First-principles data

We ran r2SCAN meta-GGA on Dy8Si8O27 (P2/m) (remark: 4f moments left out) and found that its net moment is 0.00 μB per atom.
We ran r2SCAN meta-GGA on trigonal Sc$_{2}$Zr$_{4}$Pb$_{2}$C$_{5}$ (No. 164) (remark: the magnetic order is undecided) and found that its net moment is 0.02 μB per atom.
When tetragonal Ta$_{11}$W$_{5}$Pb (No. 129) is calculated with r²SCAN+rVV10, the net moment is 0.00 μB per atom.
We ran r²SCANh on triclinic CuAl$_{3}$SnAs$_{4}$Se (No. 1) and found that its net moment is 0.00 μB per atom.
We ran r2SCAN meta-GGA on hexagonal TiTa$_{3}$N$_{4}$ (No. 187) and found that its net moment is 0.08 μB per atom.
We ran r2SCAN meta-GGA on tetragonal NiPt$_{3}$Zn$_{4}$ (No. 139) and found that its net moment is 0.00 μB per atom.
When orthorhombic Ru$_{4}$GaAl$_{4}$Ge (No. 51) is calculated with r2SCAN meta-GGA, the net moment is 0.00 μB per atom.
We ran HSE06 hybrid DFT on tetragonal CaZr(SO$_{4}$)F$_{4}$ (No. 82) and found that its net moment is 0.00 μB per atom.